## Nb₂Mo₄PdHg₅C₄ [P3̄m1]
DFT (r2SCAN) results
calculated density: 11.85 g/cc
atomisation energy per atom: 4.65 eV per atom
electronic DOS g(EF): 0.46 per eV per atom